Simulation summary

Formula, Case, Functional, Remark, Result
solid W(C5H12N2S)(CO)5 (C5H12N2S has SMILES CN(C)C(=S)N(C)C), "molecular crystal, SG P21/c, 4 f.u./primitive cell", r2SCAN+rVV10//rev-vdW-DF2, the same calculation in rev-vdW-DF2 missed its lab check on differences between like compounds; melting and decomposition are ignored, decimal logarithm of the saturated vapour pressure in Pa at 25 °C -5.8; decimal logarithm of the saturated vapour pressure in Pa at 100 °C -1.0; decimal logarithm of the saturated vapour pressure in Pa at 150 °C 1.3; decimal logarithm of the saturated vapour pressure in Pa at 200 °C 3.1; subl. temp. (VP = 1 mmHg) 445 K
solid Pd(C9H12F6NO2)2 (C9H12F6NO2 has SMILES COCCN=C(C)CC([O-])(C(F)(F)F)C(F)(F)F), "molecular crystal, space group P-1, Z = 1 in the primitive cell", rev-vdW-DF2, "this method missed its lab check on differences between like compounds; melting and decomposition are ignored; this method overstates metal-organics' vapor pressures, on average over tenfold; this functional's sublimation energies depend on the pseudopotentials", decimal logarithm of the saturated vapour pressure in Pa at 25 °C -8.4; decimal logarithm of the saturated vapour pressure in Pa at 175 °C 0.7; decimal logarithm of the saturated vapour pressure in Pa at 225 °C 2.5; decimal logarithm of the saturated vapour pressure in Pa at 275 °C 4.0; subl. temp. (VP = 1 mmHg) 486 K
solid W(C2HF6P)(CO)5 (C2HF6P has SMILES FC(F)(F)PC(F)(F)F), "molecular crystal, space group P-1, 2 formula units per primitive cell", PBE0-D4//rev-vdW-DF2, "the same calculation in rev-vdW-DF2 missed its lab check on differences between like compounds; melting and decomposition are ignored; this method overstates metal-organics' vapor pressures, on average over tenfold; a very soft mode may overstate the entropy and pressure", decimal logarithm of the saturated vapour pressure in Pa at -50 °C -1.4; decimal logarithm of the saturated vapour pressure in Pa at 0 °C 2.2; decimal logarithm of the saturated vapour pressure in Pa at 25 °C 3.5; decimal logarithm of the saturated vapour pressure in Pa at 50 °C 4.6; subl. temp. (VP = 1 mmHg) 272 K
solid-state SnCl2, "chain structure, space group Pnma, 4 formula units per primitive cell", r2SCAN+rVV10//rev-vdW-DF2, the same calculation in rev-vdW-DF2 missed its lab check on differences between like compounds; melting and decomposition are ignored; the crystal's vibrations may need more k-points, decimal logarithm of the saturated vapour pressure in Pa at 25 °C -9.1; decimal logarithm of the saturated vapour pressure in Pa at 250 °C 0.8; decimal logarithm of the saturated vapour pressure in Pa at 300 °C 2.0; decimal logarithm of the saturated vapour pressure in Pa at 350 °C 3.0; subl. temp. (VP = 1 mmHg) 579 K
solid C6H18Ge2S (SMILES [CH3][Ge]([CH3])([CH3])[S][Ge]([CH3])([CH3])[CH3]), "molecular crystal, space group C2/c, Z = 2 in the primitive cell, hypothetical structure based on the Si analogue", r2SCAN+rVV10//rev-vdW-DF2, the same calculation in rev-vdW-DF2 missed its lab check on differences between like compounds; melting and decomposition are ignored, decimal logarithm of the saturated vapour pressure in Pa at -25 °C 0.2; decimal logarithm of the saturated vapour pressure in Pa at 25 °C 2.8; decimal logarithm of the saturated vapour pressure in Pa at 75 °C 4.7; subl. temp. (VP = 1 mmHg) 283 K
solid Hf(C5H5)2(CH3Se)2 (CH3Se has SMILES C[Se-]), "P41212 molecular crystal, primitive cell of 4 formula units", r2SCAN-D4//rev-vdW-DF2, "the same calculation in rev-vdW-DF2 missed its lab check on differences between like compounds; melting and decomposition are ignored; this method overstates metal-organics' vapor pressures, on average over tenfold", decimal logarithm of the saturated vapour pressure in Pa at 25 °C -2.8; decimal logarithm of the saturated vapour pressure in Pa at 150 °C 2.7; decimal logarithm of the saturated vapour pressure in Pa at 200 °C 4.1; decimal logarithm of the saturated vapour pressure in Pa at 250 °C 5.1; subl. temp. (VP = 1 mmHg) 405 K
solid Co(cod)(C5H5), "molecular crystal, SG P21/c, 4 f.u./primitive cell", r2SCAN+rVV10//rev-vdW-DF2, the same calculation in rev-vdW-DF2 missed its lab check on differences between like compounds; melting and decomposition are ignored; a very soft mode may overstate the entropy and pressure, decimal logarithm of the saturated vapour pressure in Pa at 25 °C -2.4; decimal logarithm of the saturated vapour pressure in Pa at 50 °C -1.0; decimal logarithm of the saturated vapour pressure in Pa at 100 °C 1.3; decimal logarithm of the saturated vapour pressure in Pa at 150 °C 3.0; subl. temp. (VP = 1 mmHg) 396 K
solid Cu2(C10H19N2)2 (C10H19N2 has SMILES CC(C)(C)N=C1CCC(C)(C)[N-]1), "molecular crystal, SG P21/c, 2 f.u./primitive cell", r2SCAN+rVV10//rev-vdW-DF2, the same calculation in rev-vdW-DF2 missed its lab check on differences between like compounds; melting and decomposition are ignored; a very soft mode may overstate the entropy and pressure, decimal logarithm of the saturated vapour pressure in Pa at 25 °C -10.3; decimal logarithm of the saturated vapour pressure in Pa at 200 °C 0.0; decimal logarithm of the saturated vapour pressure in Pa at 250 °C 1.6; decimal logarithm of the saturated vapour pressure in Pa at 300 °C 3.0; subl. temp. (VP = 1 mmHg) 541 K
solid-state Re(C5H5)(CO)3, "molecular crystal, space group P21/c, Z = 4 in the primitive cell, hypothetical structure based on the Mn analogue", r2SCAN+rVV10//rev-vdW-DF2, the same calculation in rev-vdW-DF2 missed its lab check on differences between like compounds; melting and decomposition are ignored; a very soft mode may overstate the entropy and pressure, decimal logarithm of the saturated vapour pressure in Pa at 25 °C -1.1; decimal logarithm of the saturated vapour pressure in Pa at 75 °C 1.2; decimal logarithm of the saturated vapour pressure in Pa at 125 °C 3.0; subl. temp. (VP = 1 mmHg) 372 K
solid Al(C2H6Te)Br3 (C2H6Te has SMILES C[Te]C), "molecular crystal, space group Pbcm, 4 formula units per primitive cell", r2SCAN+rVV10//rev-vdW-DF2, the same calculation in rev-vdW-DF2 missed its lab check on differences between like compounds; melting and decomposition are ignored, decimal logarithm of the saturated vapour pressure in Pa at 25 °C -1.9; decimal logarithm of the saturated vapour pressure in Pa at 75 °C 0.7; decimal logarithm of the saturated vapour pressure in Pa at 125 °C 2.6; decimal logarithm of the saturated vapour pressure in Pa at 175 °C 4.1; subl. temp. (VP = 1 mmHg) 383 K
solid CrO2F2, "layered structure, space group P21/c, 4 formula units per primitive cell", PBE0-D4//rev-vdW-DF2, "the same calculation in rev-vdW-DF2 missed its lab check on differences between like compounds; melting and decomposition are ignored; the volume may be wrong, to judge by measurements; the crystal's bond lengths may be wrong, to judge by measurements", decimal logarithm of the saturated vapour pressure in Pa at -175 °C -3.7; decimal logarithm of the saturated vapour pressure in Pa at -125 °C 2.4; decimal logarithm of the saturated vapour pressure in Pa at 25 °C 8.2; subl. temp. (VP = 1 mmHg) 145 K
solid C22H49N3Si3 (SMILES C[Si](C)(C)N(C(=NC1CCCCC1)N([Si](C)(C)C)[Si](C)(C)C)C1CCCCC1), "molecular crystal, SG P-1, 2 f.u./primitive cell", PBE0-D4//rev-vdW-DF2, the same calculation in rev-vdW-DF2 missed its lab check on differences between like compounds; melting and decomposition are ignored, decimal logarithm of the saturated vapour pressure in Pa at 25 °C -2.4; decimal logarithm of the saturated vapour pressure in Pa at 150 °C 3.5; decimal logarithm of the saturated vapour pressure in Pa at 200 °C 4.9; decimal logarithm of the saturated vapour pressure in Pa at 250 °C 6.1; subl. temp. (VP = 1 mmHg) 386 K
solid Zn(Me)2, "molecular crystal, SG P21/c, 4 f.u./primitive cell", rev-vdW-DF2, "this method missed its lab check on differences between like compounds; melting and decomposition are ignored; this method overstates metal-organics' vapor pressures, on average over tenfold; this functional's sublimation energies depend on the pseudopotentials", decimal logarithm of the saturated vapour pressure in Pa at -150 °C -3.2; decimal logarithm of the saturated vapour pressure in Pa at -100 °C 1.6; decimal logarithm of the saturated vapour pressure in Pa at -50 °C 4.1; decimal logarithm of the saturated vapour pressure in Pa at 25 °C 6.3; subl. temp. (VP = 1 mmHg) 182 K
solid Co(C5Me5)2, "molecular crystal, space group Cmce, 2 formula units per primitive cell", rev-vdW-DF2, "this method missed its lab check on differences between like compounds; melting and decomposition are ignored; this method overstates metal-organics' vapor pressures, on average over tenfold; the crystal has an imaginary mode; a very soft mode may overstate the entropy and pressure; this functional's sublimation energies depend on the pseudopotentials", decimal logarithm of the saturated vapour pressure in Pa at 25 °C -3.6; decimal logarithm of the saturated vapour pressure in Pa at 100 °C 0.4; decimal logarithm of the saturated vapour pressure in Pa at 150 °C 2.2; decimal logarithm of the saturated vapour pressure in Pa at 200 °C 3.7; subl. temp. (VP = 1 mmHg) 419 K
solid Zn(C8H14NO2)2 (C8H14NO2 has SMILES CCCN=C(C)C=C([O-])OC), "molecular crystal, SG P-1, 2 f.u./primitive cell", rev-vdW-DF2, "this method missed its lab check on differences between like compounds; melting and decomposition are ignored; this method overstates metal-organics' vapor pressures, on average over tenfold; this functional's sublimation energies depend on the pseudopotentials", decimal logarithm of the saturated vapour pressure in Pa at 25 °C -5.9; decimal logarithm of the saturated vapour pressure in Pa at 125 °C 0.4; decimal logarithm of the saturated vapour pressure in Pa at 175 °C 2.4; decimal logarithm of the saturated vapour pressure in Pa at 225 °C 4.1; subl. temp. (VP = 1 mmHg) 440 K
solid ZnCl2, "framework structure, space group P21/c, 12 formula units per primitive cell", rev-vdW-DF2, this method missed its lab check on differences between like compounds; melting and decomposition are ignored; this functional's sublimation energies depend on the pseudopotentials, decimal logarithm of the saturated vapour pressure in Pa at 25 °C -8.6; decimal logarithm of the saturated vapour pressure in Pa at 250 °C 0.9; decimal logarithm of the saturated vapour pressure in Pa at 300 °C 1.9; decimal logarithm of the saturated vapour pressure in Pa at 350 °C 2.8; subl. temp. (VP = 1 mmHg) 583 K
solid Al2(NHtBu)2Cl4, "molecular crystal, space group P21/c, Z = 2 in the primitive cell, hypothetical structure based on the Ga analogue", r2SCAN-D4//rev-vdW-DF2, "the same calculation in rev-vdW-DF2 missed its lab check on differences between like compounds; melting and decomposition are ignored; this method overstates metal-organics' vapor pressures, on average over tenfold; a very soft mode may overstate the entropy and pressure", decimal logarithm of the saturated vapour pressure in Pa at 25 °C -1.0; decimal logarithm of the saturated vapour pressure in Pa at 100 °C 2.6; decimal logarithm of the saturated vapour pressure in Pa at 150 °C 4.3; decimal logarithm of the saturated vapour pressure in Pa at 200 °C 5.6; subl. temp. (VP = 1 mmHg) 361 K
solid Ti(C15H28N3)(NMe2)3 (C15H28N3 has SMILES CN(C)C(=NC1CCCCC1)[N-]C1CCCCC1), "molecular crystal, SG P21/c, 4 f.u./primitive cell", PBE0-D4//rev-vdW-DF2, "the same calculation in rev-vdW-DF2 missed its lab check on differences between like compounds; melting and decomposition are ignored; this method overstates metal-organics' vapor pressures, on average over tenfold", decimal logarithm of the saturated vapour pressure in Pa at 25 °C -0.4; decimal logarithm of the saturated vapour pressure in Pa at 100 °C 3.5; decimal logarithm of the saturated vapour pressure in Pa at 150 °C 5.3; decimal logarithm of the saturated vapour pressure in Pa at 200 °C 6.7; subl. temp. (VP = 1 mmHg) 343 K
solid Sn(dmae)2, "molecular crystal, space group Aea2, 2 formula units per primitive cell", PBE0-D4//rev-vdW-DF2, "the same calculation in rev-vdW-DF2 missed its lab check on differences between like compounds; melting and decomposition are ignored; this method overstates metal-organics' vapor pressures, on average over tenfold", decimal logarithm of the saturated vapour pressure in Pa at 25 °C 0.6; decimal logarithm of the saturated vapour pressure in Pa at 50 °C 1.7; decimal logarithm of the saturated vapour pressure in Pa at 100 °C 3.5; decimal logarithm of the saturated vapour pressure in Pa at 150 °C 4.8; subl. temp. (VP = 1 mmHg) 334 K
solid-state Cr(C6H6)2, "molecular crystal, space group Pa-3, 4 formula units per primitive cell", r2SCAN+rVV10//rev-vdW-DF2, the same calculation in rev-vdW-DF2 missed its lab check on differences between like compounds; melting and decomposition are ignored, decimal logarithm of the saturated vapour pressure in Pa at 25 °C -3.0; decimal logarithm of the saturated vapour pressure in Pa at 75 °C -0.6; decimal logarithm of the saturated vapour pressure in Pa at 125 °C 1.2; decimal logarithm of the saturated vapour pressure in Pa at 175 °C 2.6; subl. temp. (VP = 1 mmHg) 430 K
solid Ni(S2CNEt2)2, "molecular crystal, SG P21/c, 2 f.u./primitive cell", r2SCAN+rVV10//rev-vdW-DF2, the same calculation in rev-vdW-DF2 missed its lab check on differences between like compounds; melting and decomposition are ignored, decimal logarithm of the saturated vapour pressure in Pa at 25 °C -10.7; decimal logarithm of the saturated vapour pressure in Pa at 225 °C 0.7; decimal logarithm of the saturated vapour pressure in Pa at 275 °C 2.3; decimal logarithm of the saturated vapour pressure in Pa at 325 °C 3.5; subl. temp. (VP = 1 mmHg) 543 K
solid Al2(C6H12NO)2(Me)4 (C6H12NO has SMILES CC([O-])=NC(C)(C)C), "molecular crystal, space group C2", r2SCAN-D4//rev-vdW-DF2, "the same calculation in rev-vdW-DF2 missed its lab check on differences between like compounds; melting and decomposition are ignored; this method overstates metal-organics' vapor pressures, on average over tenfold", decimal logarithm of the saturated vapour pressure in Pa at 25 °C 0.4; decimal logarithm of the saturated vapour pressure in Pa at 75 °C 2.8; decimal logarithm of the saturated vapour pressure in Pa at 125 °C 4.5; subl. temp. (VP = 1 mmHg) 333 K
"solid Ti(C5H4SiMe3)(C7H7) (C5H4SiMe3 has SMILES C[Si](C)(C)c1cc[cH-]c1, C7H7 has SMILES C1=CC=C[CH-]C=C1)", "molecular crystal, space group P21/c, Z = 4 in the primitive cell, hypothetical structure based on the Zr analogue", r2SCAN-D4//rev-vdW-DF2, "the same calculation in rev-vdW-DF2 missed its lab check on differences between like compounds; melting and decomposition are ignored; this method overstates metal-organics' vapor pressures, on average over tenfold", decimal logarithm of the saturated vapour pressure in Pa at 25 °C 0.2; decimal logarithm of the saturated vapour pressure in Pa at 75 °C 2.5; decimal logarithm of the saturated vapour pressure in Pa at 125 °C 4.2; decimal logarithm of the saturated vapour pressure in Pa at 175 °C 5.6; subl. temp. (VP = 1 mmHg) 339 K
solid-state Ru(C5H5)(CO)2I, "crystalline molecular solid, P21/c, 4 formula units per primitive unit cell, crystallographic disorder removed in the model", PBE0-D4//rev-vdW-DF2, "the same calculation in rev-vdW-DF2 missed its lab check on differences between like compounds; melting and decomposition are ignored; this method overstates metal-organics' vapor pressures, on average over tenfold", decimal logarithm of the saturated vapour pressure in Pa at 25 °C -0.9; decimal logarithm of the saturated vapour pressure in Pa at 50 °C 0.3; decimal logarithm of the saturated vapour pressure in Pa at 100 °C 2.4; decimal logarithm of the saturated vapour pressure in Pa at 150 °C 3.9; subl. temp. (VP = 1 mmHg) 366 K
solid In(C7H13N2)(Me)2 (C7H13N2 has SMILES CN=C(C)C=C(C)[N-]C), "molecular crystal, space group P21212, hypothetical packing copied from the Al analogue", rev-vdW-DF2, "this method missed its lab check on differences between like compounds; melting and decomposition are ignored; this method overstates metal-organics' vapor pressures, on average over tenfold; the real compound may be bridged, and far less volatile; a very soft mode may overstate the entropy and pressure; this functional's sublimation energies depend on the pseudopotentials", decimal logarithm of the saturated vapour pressure in Pa at 25 °C 0.0; decimal logarithm of the saturated vapour pressure in Pa at 75 °C 2.3; decimal logarithm of the saturated vapour pressure in Pa at 125 °C 4.1; subl. temp. (VP = 1 mmHg) 343 K
solid-state Mn(CO)5Br, "crystalline molecular solid, Pnma symmetry, primitive-cell Z = 4", r2SCAN-D4//rev-vdW-DF2, "the same calculation in rev-vdW-DF2 missed its lab check on differences between like compounds; melting and decomposition are ignored; this method overstates metal-organics' vapor pressures, on average over tenfold", decimal logarithm of the saturated vapour pressure in Pa at -25 °C -1.0; decimal logarithm of the saturated vapour pressure in Pa at 25 °C 1.8; decimal logarithm of the saturated vapour pressure in Pa at 75 °C 3.8; subl. temp. (VP = 1 mmHg) 305 K
solid In(C5H10NOS)3 (C5H10NOS has SMILES CCN(CC)C(=O)[S-]), "molecular crystal, space group P-1, 2 formula units per primitive cell", rev-vdW-DF2, "this method missed its lab check on differences between like compounds; melting and decomposition are ignored; this method overstates metal-organics' vapor pressures, on average over tenfold; a very soft mode may overstate the entropy and pressure; this functional's sublimation energies depend on the pseudopotentials", decimal logarithm of the saturated vapour pressure in Pa at 25 °C -11.2; decimal logarithm of the saturated vapour pressure in Pa at 175 °C -0.2; decimal logarithm of the saturated vapour pressure in Pa at 225 °C 1.9; decimal logarithm of the saturated vapour pressure in Pa at 275 °C 3.7; subl. temp. (VP = 1 mmHg) 504 K
solid Ga3(NMe2)3H6, "molecular crystal, space group P21/c, 4 formula units per primitive cell", rev-vdW-DF2, "this method missed its lab check on differences between like compounds; melting and decomposition are ignored; this method overstates metal-organics' vapor pressures, on average over tenfold; this functional's sublimation energies depend on the pseudopotentials", decimal logarithm of the saturated vapour pressure in Pa at 25 °C -0.5; decimal logarithm of the saturated vapour pressure in Pa at 75 °C 1.7; decimal logarithm of the saturated vapour pressure in Pa at 125 °C 3.3; subl. temp. (VP = 1 mmHg) 360 K
solid Cu(C7H10)(tfac) (C7H10 has SMILES C=C(C)C#CCC), "molecular crystal, SG P-1, 2 f.u./primitive cell", rev-vdW-DF2, "this method missed its lab check on differences between like compounds; melting and decomposition are ignored; this method overstates metal-organics' vapor pressures, on average over tenfold; this functional's sublimation energies depend on the pseudopotentials", decimal logarithm of the saturated vapour pressure in Pa at 25 °C -1.8; decimal logarithm of the saturated vapour pressure in Pa at 50 °C -0.2; decimal logarithm of the saturated vapour pressure in Pa at 100 °C 2.2; decimal logarithm of the saturated vapour pressure in Pa at 150 °C 4.1; subl. temp. (VP = 1 mmHg) 371 K
solid SbI3, "molecular crystal, space group R-3, 2 formula units per primitive cell", rev-vdW-DF2, "this method missed its lab check on differences between like compounds; melting and decomposition are ignored; the crystal's bond lengths may be wrong, to judge by measurements; the molecule's bonding changes as it leaves the crystal; this functional's sublimation energies depend on the pseudopotentials", decimal logarithm of the saturated vapour pressure in Pa at 25 °C -6.8; decimal logarithm of the saturated vapour pressure in Pa at 200 °C 1.0; decimal logarithm of the saturated vapour pressure in Pa at 250 °C 2.3; decimal logarithm of the saturated vapour pressure in Pa at 300 °C 3.3; subl. temp. (VP = 1 mmHg) 516 K
solid W4Cl16S4, "molecular crystal, space group P21/c, 2 formula units per primitive cell", r2SCAN+rVV10//rev-vdW-DF2, the same calculation in rev-vdW-DF2 missed its lab check on differences between like compounds; melting and decomposition are ignored, decimal logarithm of the saturated vapour pressure in Pa at 0 °C -0.8; decimal logarithm of the saturated vapour pressure in Pa at 25 °C 0.5; decimal logarithm of the saturated vapour pressure in Pa at 50 °C 1.6; decimal logarithm of the saturated vapour pressure in Pa at 100 °C 3.4; subl. temp. (VP = 1 mmHg) 336 K
solid C2H4Cl6Ge2 (SMILES [Cl][Ge]([Cl])([Cl])[CH2][CH2][Ge]([Cl])([Cl])[Cl]), "molecular crystal, space group P21/c, Z = 2 in the primitive cell, hypothetical structure based on the Si analogue", r2SCAN-D4//rev-vdW-DF2, the same calculation in rev-vdW-DF2 missed its lab check on differences between like compounds; melting and decomposition are ignored, decimal logarithm of the saturated vapour pressure in Pa at 0 °C 1.0; decimal logarithm of the saturated vapour pressure in Pa at 25 °C 2.2; decimal logarithm of the saturated vapour pressure in Pa at 50 °C 3.3; decimal logarithm of the saturated vapour pressure in Pa at 100 °C 4.9; subl. temp. (VP = 1 mmHg) 296 K